PET-OMAD-S (machine-learned potential) predicts that TaNbN (space group P3m1, #156) (remark: without LO-TO splitting) has a top optical phonon of 570 cm⁻¹.